| Compound | Space group | System | Theory | Result |
|---|---|---|---|---|
| MnC2O6 | R-3 | two-dimensional structure, 4 layers | DFT-LDA | ionisation energy 7.74 eV |
| Ni2GaGeO6 | R3 | - | DFT (PBEsol) | density of states within about 0.4 eV of the Fermi energy 0.254 states/eV per atom; spin polarization near the Fermi level 73.87 %; maximum site-projected spin moment 1.198 Bohr magnetons |
| Ba3Bi2 | P-3m1 | - | r2SCANh | computed bandgap 0.67 eV |
| CsCaSbCl6 | P312 | - | hybrid DFT (HSE06) | a 7.118 angstrom; unit cell dimension c 7.679 angstrom; D_calc 2.501 g/cm³; mean nearest-neighbour (NN) spacing 2.773 angstrom; shortest nearest-neighbor distance 2.666 angstrom |